Mn on Al's site in α-Al2O3 (space group R-3c) (charge +1, 3 unpaired electrons, no free-carrier scattering, 1e20 defects/cm³, averaged over directions) was studied in PBEsol (partly with r²SCAN force constants) + T-matrix and Boltzmann transport (remark: the same calculation in r2SCAN missed its lab check on dopants that give free carriers; the defect's scattering is probably a little low; leaves out scattering by the defect's spin or reorientation), where its lattice thermal conductivity suppression (1 − κL/κL,0) at 300 K equals 8.3 % and its additional thermal resistivity at 300 K equals 2.5 m K/kW. wurtzite-phase AlN ((0001) epitaxial film, 0% biaxial strain, polarization reversal of 48 formula units along the lowest path found without constraints) was studied in HSE06 on r²SCAN+rVV10 geometries (remark: not checked against measurements), where its energy barrier for polarization reversal equals 93.0 meV per formula unit. Within optB88-vdW//rev-vdW-DF2, *CCCHCHCHO → *CHCHCHCC + *O over Cu(111) (remark: not checked against measurements) is found to have an energy of reaction with all species adsorbed separately of 0.66 eV. Within r²SCAN on HSE06 geometries, C replacing O (C_O) in monoclinic Ga2O3 (charge +1, spin 1/2, on the O site with 3 Ga at a mean 1.87 Å, about Cs symmetry, nucleus: O with 4 Ga at 1.83 to 2.10 Å, 2.72 Å from the atom with the most spin, mean of 2 alike) (remark: this charge is never the stable one) is found to have an oxygen-17 quadrupole coupling constant (QCC) of -2.48 MHz and a N↑ − N↓ in the atom's Voronoi cell of 0.045 electrons. the oxidative attack of HO2⁻ on the Si–Si bond of the Si(SiH3)2(OH)–SiH3 cluster model of Si in water (with 6 extra water molecules treated explicitly, 1 mol L⁻¹ etchant, oxidation via a multistep mechanism) was studied in PBE0-D3(BJ)/SMD//B3LYP-D4 (remark: this method missed its lab check), where its overall free-energy barrier ΔG‡ (25 °C, largest climb from the reactants or any earlier minimum) equals 45.2 kJ/mol and its log10(k_Eyring/s⁻¹) per bond at 25 °C with 1 mol/L etchant equals 4.9. Within RPBE ΔSCF on r²SCAN+rVV10 geometries, an S atom (bonded to H and C, and to 2 Co of the surface) of intact adsorbed EtSH on clean Co(0001) (at a coverage of 1.19/nm²) (remark: its lab check passed, but had no case like this; at best metastable, as a reacted form is lower) is found to have a BE(S 2p3/2) relative to the Fermi edge with single-line experimental calibration of 163.82 eV. Within r²SCAN+rVV10, the reaction [C5H4N]* + Hf(OtBu)4 → OtBu* + [C5H4N]Hf(OtBu)3* (Hf(OtBu)4 = tetrakis(tert-butoxo)hafnium) at a full inhibitor layer of pyridine (bound by pyridine → C5H4N* + ½ H2; 4.7 per nm²) on clean W(110) (1.48 nm² periodic slab model) (remark: not checked against measurements; from a constrained structure, not a true saddle) is found to have a ΔETS (vs. separated reactants) of 7.33 eV and an activation barrier relative to the adsorbed state of 8.27 eV. Within binary-encounter-Bethe (BEB) theory on Hartree-Fock orbitals with an ωB97M-V threshold, gaseous CrO(OH) (name: hydroxooxochromium) (remark: not checked against measurements; its ionization threshold is unsure; Hartree-Fock's electronic state may differ from DFT's) is found to have a peak electron-impact total ionization cross section (TICS) of 6.22 Å² and an electron energy at the peak of the ionisation cross section of 102 eV. the splitting of adsorbed SiO into oxygen and silicon adatoms on the aluminum-terminated (110) face of gamma-phase TiAl was studied in harmonic transition-state theory on RPBE//rev-vdW-DF2 (remark: the saddle has no imaginary mode on a rigid slab), where its log10 of the forward rate constant in s⁻¹ at 200 °C equals 12.7, its log10 of the forward rate constant in s⁻¹ at 300 °C equals 12.8, its log10 of the forward rate constant in s⁻¹ at 400 °C equals 12.8, its log10(k_rev/s⁻¹) at 300 °C, per site at unit coverages equals 7.4 and its log10 of the reaction probability per gas-surface collision at 300 °C equals 0.0. Within PBE0-D3(BJ)//ωB97X-D3(BJ), the gas-phase ion-pair formation e⁻ + HfCpF → HfF⁺ + Cp⁻ + e⁻ (remark: not checked against measurements) is found to have a thermochemical onset at 0 K of 9.73 eV. Within ωB97X-D3(BJ), the gas-phase TS for protolytic formation of GeH3Cl from GeH4 and HCl with release of H2 (reaction path with 2S+1 = 1) is found to have a H–H bond-forming distance of 0.89 Å and a Mayer bond order of the nascent H–H bond of 0.52. an unsupported 5-cation-layer (111) slab cleaved from ferroelectric o-ZrO2 (Pca21) (ε_biaxial = -1.5%, 1 OH⁻(ads) on P+ and 1 H⁺(ads) on P− per cell of area 44 Å², polar axis ∥ [001]) was studied in r²SCAN on r²SCAN+rVV10 geometries (remark: not checked against measurements; sensitive to the arrangement of H), where its vacuum-level shift on going from the negatively to the positively polarised face equals 0.22 eV.